Computed values

Fe3Al2Sn (P-3m1); r2SCAN; DOS within ~0.2 eV of E_F 0.601 states/eV per atom; spin polarisation in the vicinity of the Fermi level -54.22 %; largest local spin magnetic moment μ_spin 2.368 μB
NiPdSi (P4/nmm); PBEsol; incompressibility 208 GPa
LiSc2TaO6 (R3); r2SCAN+D3(BJ) (remark: doubtful); average electron effective mass 3.20 m_e
V3Ta2TiC6 (P4mm); SevenNet-0 (machine-learned potential); incompressibility 308 GPa
SSeTe2Zn4 (Cm); PET-OMat-S (machine-learned potential); E_f -0.6 eV atom⁻¹
GeHf2O8Si (C2/m); r2SCAN (remark: doubtful: two programs disagree under PBEsol); directionally averaged hole effective mass (harmonic mean) 1.774 m_e
CdBi2Te2Se2 (C2), on the lattice of CdIn2Te2Se2; PET-OMat-S (machine-learned potential) (remark: without LO-TO splitting); ω_max(Γ) 158 1/cm
Au2Si (Fm-3m); r2SCAN+rVV10 (remark: doubtful: it includes the strain energy of another functional's geometry); E_f 0.0 eV atom⁻¹
B4Pd (R-3m); HSE06; DOS within ~0.2 eV of E_F 0.086 states/eV per atom
LaLuS2 (R-3m); HSE06; lowest optical-branch frequency at the BZ center (negative for an imaginary mode) 82.19 1/cm
Br3I2In4Tl (Imm2); HSE06; calculated band gap E_g 1.9 eV
CdSSe4Zn4 (I-4m2); Stillinger-Weber (force field) (remark: without LO-TO splitting); ω_max(Γ) 426 1/cm
Cs2H2STe (Pm); HSE06; average volume per atom 37 Å3/atom
Cu (Fm-3m), strained +3.6% in shear between [001] and [110]; PBEsol; intrinsic resistivity at 300 K 2 micro-ohm cm; vs observed: unstrained Cu (fcc, Fm-3m): resistivity = 1.7 μΩ cm (bulk)
Pt2S2Se4Zr (P3m1); M06-SX; calculated band gap E_g 0.3 eV
Ag2HgSeSiTe3 (Cm); HSE06; Se-site bond distance averaged over the first neighbor shell 2.257 Å